* In5Ti3 (Cmmm): PBEsol elastic Debye temperature 319.8 K
* HfSiC2 (P63mc): r2SCAN density 7.303 g/cm³, mean distance to the nearest neighbour 1.947 Å, lattice constant a 3.360 Å, lattice constant c 10.73 Å, mean distance from the Hf site to its 4 nearest neighbours 2.117 Å
* 1T-SiTe2, ε = +3% along [11-20], all other strain components zero: r²SCAN+D3(BJ) mean distance to the nearest neighbour 2.716 Å, shortest distance from Si to its first shell of neighbours 2.716 Å, longest distance from Si to its first shell of neighbours 2.736 Å
* Nb4O5 (I4/m): r2SCAN energy of formation -2.2 eV/atom
* AlAgSe2 (Amm2): PBEsol (remark: doubtful: it relaxed to a cell whose proportions differ from the given one's by over 8%) energy of formation -0.4 eV/atom
* Zr2V2S7Se (Cm), on the lattice of Zr2Sn2S7Se: PBEsol net moment 0.2 μB/atom
* KCsNH5 (Cm): SCAN mean electron mass 1.01 m_e
* CH2ClI (Pna21), under an applied pressure of 4 GPa: DD-RSH-CAM theoretical smallest direct gap 4.999 eV
* LiO2Br (Cmcm), lattice fixed to that of LiO2Cl: r²SCAN+D3(BJ) theoretical smallest direct gap 2.792 eV
* ScIr2Ga (Fm-3m): r2SCAN density of states within about 0.2 eV of the Fermi level 0.095 states/eV per atom, shear modulus (Hill average) 104.0 GPa, Young's modulus (Hill average) 268.3 GPa, elastic constant C11 331.8 GPa, elastic constant C12 153.5 GPa, elastic constant C44 115.3 GPa
* YbNiIn2 (Cmcm): r2SCAN longest distance from In to its first shell of neighbours 3.392 Å
* V2ErCs3O8 (P-3m1): PBEsol net moment 0.2 μB/atom
* Y2RePt3Si4 (P-4m2), +1.5% biaxial strain in the (001) plane: HSE06 density of states within about 0.2 eV of the Fermi level 0.280 states/eV per atom, energy relative to the unstrained cell 6.118 meV/atom, mean in-plane stress, positive in tension 3.900 GPa
* B5P2AsSb2 (P1), P1 order with 44% unlike pairs: MACE-MPA-0 (machine-learned potential) energy of formation 0.1 eV/atom
* Cs2Na2HfS4 (C222): GW (G₀W₀@HSE06) theoretical band gap 5.0 eV
* Hf2FeCo6 (C2/m), +3% biaxial strain in the (010) plane: PBEsol+DMFT theoretical band gap 0.0 eV